{"compound": "(Y_Hf, V_O) defect pair at the 180° domain wall parallel to (010) in the polar orthorhombic Pca2₁ phase of HfO2", "system": "with the tetragonal pattern kept and the polar layers in register, charge +1, defect at (0, 0, 0) and (0.25, -0.25, -0.25) of the non-polar parent's cell, 3-fold O site, one defect per 53 Å² of wall, wall moving with oxygen staying in its cation tetrahedron", "method": "LDA on r2SCAN+rVV10 geometries", "remark": "not checked against measurements", "domain-wall propagation barrier in the absence of the defect, at equal wall area [eV]": 0.191}
{"compound": "MnP-type NiSi(010) / CsCl-type RhAl(110) junction", "system": "listed from the bottom up, matched at 4:9 surface cells, strained by up to 2.1%, each crystal's close-packed rows turned from the last one's by 9°", "method": "PBEsol + Landauer transport", "remark": "the same calculation in r2SCAN missed its lab check on sharp joins of pure metals; an idealized interface", "specific resistance (resistance × area) [fΩ m²]": 2.39, "mean electron reflection probability 1 − ⟨T⟩, incident from the bottom NiSi lead [%]": 60.7, "average electron reflection probability on incidence from the upper RhAl [%]": 45.5, "specific Landauer conductance (per unit area) [×10¹⁵ S/m²]": 0.2218}